DFT results

crystal & system & method & remark & result \\
\hline
RhCl3* → RhCl2* + Cl* on Rh(111) precovered with 5.0 C2H5/nm² & surface cell area 1.01 nm² & harmonic transition-state theory on r2SCAN+rVV10//rev-vdW-DF2 & the same calculation in rev-vdW-DF2 missed its lab check on clean surfaces' barriers; an adsorbed state may be short-lived; it may split as it lands; no saddle, and the path may rise further; the slab's lower magnetic state isn't used; may be too fast, as any rise to the separated fragments isn't counted & log10 of the forward rate constant in s⁻¹ (200 °C) 10.1; log10 of the forward rate constant in s⁻¹ (300 °C) 10.4; log10 of the forward rate constant in s⁻¹ (400 °C) 10.7 \\
elementary step Ir(acac)3* → Ir(CH3C(O)CC(CH3)O)(acac)2* + H* on Ir(111) with 3.7 CH3 nm⁻² preadsorbed & 1.61 nm² cell, acac: acetylacetonate & harmonic transition-state theory on optB88-vdW//rev-vdW-DF2 & the same calculation in rev-vdW-DF2 missed its lab check on clean surfaces' barriers; may be too fast, as any rise to the separated fragments isn't counted & log10 of the forward rate constant in s⁻¹ (200 °C) 9.3; log10 of the forward rate constant in s⁻¹ (300 °C) 10.0; log10 of the forward rate constant in s⁻¹ (400 °C) 10.6 \\
acac ligand transfer from adsorbed Mo(acac)2 to the Mo(111) surface leaving adsorbed Mo(acac) & acac: acetylacetonate & harmonic transition-state theory on optB88-vdW//rev-vdW-DF2 & the same calculation in rev-vdW-DF2 missed its lab check on barriers; an earlier saddle may be higher & log10 of the forward rate constant in s⁻¹ (200 °C) 10.8; log10 of the forward rate constant in s⁻¹ (300 °C) 11.2; log10 of the forward rate constant in s⁻¹ (400 °C) 11.4; log10 of the backward rate constant in s⁻¹ (300 °C, per site at unit coverages) 9.6 \\
CH3CH2OH* dissociation to CH3CH2O* and H* on Ru(0001) with 1.9 preadsorbed methylcyclopentadienyl groups per nm² & surface cell area 1.59 nm² & harmonic transition-state theory on r2SCAN+rVV10//rev-vdW-DF2 & the same calculation in rev-vdW-DF2 missed its lab check on clean surfaces' barriers & log10 of the forward rate constant in s⁻¹ (200 °C) 9.1; log10 of the forward rate constant in s⁻¹ (300 °C) 9.8; log10 of the forward rate constant in s⁻¹ (400 °C) 10.3; log10 of the backward rate constant in s⁻¹ (300 °C, per site at unit coverages) 1.6 \\